Simulation summary

Calculations on gold substituting for ruthenium (AuRu) in RuPdGa$_{2}$ (space group Fm$\bar{3}$m, No. 225) (1 in 8) with DFT-LDA yield a near-Fermi-level density of states (DOS, window half-width ≈ 0.4 eV) of 0.495 states/eV per atom.
With MEAM (force field), we obtain for Mo$_{5}$Pt$_{4}$ (space group I4/mmm, No. 139) a volume per atom of 15 Å³/atom.
Calculations on a neutral vacancy on the oxygen sublattice (VO) (next to 4 Mg and 2 Ni) in Mg$_{5}$Ni$_{3}$O$_{8}$ (space group R$\bar{3}$m, No. 166) (32-atom cell) with PBEsol+DMFT yield a largest long-lived d-shell local moment in the paramagnetic state of 1.894 μB and a largest instantaneous d-shell moment m$_{inst}$ of 1.921 μB.
Calculations on iron substituting for manganese (FeMn) in HfMn$_{4}$Al (space group F$\bar{4}$3m, No. 216) (1 in 16) with r²SCAN (remark: doubtful) yield a near-Fermi-level density of states (DOS, window half-width ≈ 0.4 eV) of 0.832 states/eV per atom, a spin polarisation in the vicinity of the Fermi level of -11.19 % and a highest spin magnetic moment among all atomic sites of 2.825 μB.
In the lab, bulk HfSi2 (Cmcm) shows a band gap of 0 eV (metallic, no gap). Calculations on a (11$\bar{2}$0) slab of HfSi$_{2}$ (space group P6$_{2}$22, No. 180) (10.6 Å film) with HSE yield a theoretical E$_{gap}$ of 0.0 eV.
With r²SCAN, we obtain for Sn$_{3}$Si$_{13}$ (space group R3m, No. 160) an a-axis lattice constant of 3.995 angstrom and a c lattice constant of 78.64 angstrom.
With HSE, we obtain for carbon substituting for nitrogen (CN) (next to 3 Al and 1 Mo) in MoAlN$_{2}$ (space group P3m1, No. 156) (25% C) a near-Fermi-level density of states (DOS, window half-width ≈ 0.4 eV) of 0.294 states/eV per atom.
Calculations on YPt$_{2}$Ge (space group Pnma, No. 62) with MACE-MPA-0 (machine-learned potential) yield a G$_{Hill}$ of 45.16 GPa, an aggregate Young's modulus Y (VRH) of 122.0 GPa, a Poisson's ratio (Voigt–Reuss–Hill average) of 0.351, a longitudinal sound velocity v$_{l}$ (polycrystalline) of 3.986 km s⁻¹, an isotropic aggregate V$_{S}$ of 1.909 km s⁻¹ and a Debye temperature from elastic constants of 241.7 K.
With HSE, we obtain for BaTiPt (space group P4/nmm) a near-Fermi-level density of states (DOS, window half-width ≈ 0.4 eV) of 0.887 states/eV per atom.
Calculations on zirconium substituting for molybdenum (ZrMo) (site 1 of 2) in MoN (space group P31c, No. 159) (1 in 16) with GGA-PBEsol yield a near-Fermi-level density of states (DOS, window half-width ≈ 0.4 eV) of 0.446 states/eV per atom.
Calculations on tin substituting for antimony (SnSb) in La$_{6}$RhSb$_{2}$ (space group P31m, No. 157) (1 in 6) with GGA-PBEsol yield a near-Fermi-level density of states (DOS, window half-width ≈ 0.4 eV) of 1.194 states/eV per atom.
With PBEsol+DMFT, we obtain for lanthanum substituting for potassium (LaK) in KNbO$_{3}$ (space group Pm, No. 6) (1 in 6) a largest long-lived d-shell local moment in the paramagnetic state of 0.105 μB and a largest instantaneous d-shell moment m$_{inst}$ of 1.394 μB.
Calculations on Na$_{3}$SbO$_{4}$ (space group P4$_{1}$22, No. 91) with HSE yield a theoretical E$_{gap}$ of 4.1 eV.
With r²SCAN, we obtain for oxygen substituting for nitrogen (ON) (site 3 of 3) in Hf$_{2}$MoN$_{3}$ (space group P$\bar{6}$m2, No. 187) (1 in 24) an a-axis lattice constant of 3.039 angstrom, a c lattice constant of 16.59 angstrom, an average nearest-neighbor distance at the 6-coordinate dopant site of 2.272 angstrom and a change in average atomic volume of -0.004 %.
Calculations on Mn5Co2 (space group C2/c) with WC yield a theoretical E$_{gap}$ of 0.0 eV.
With HSE, we obtain for Pb replacing Ga in cubic AgF6Fr2Ga (space group Fm-3m) (1 in 4) (remark: doubtful: the moment doesn't fit the electron count, so bands are partly filled on this k-mesh) a theoretical maximum gap around the Fermi energy of 3.643 eV, a theoretical energy gap between occupied and unoccupied states of 0.000 eV, a cell spin magnetic moment of 0.750 μB and a highest spin magnetic moment among all atomic sites of 0.098 μB.